DFT results

Sc3BC3 in P4/mmm, (110) surface, 11.7 Å film; PBEsol; E$_{surf}$: 1.32 J/m^2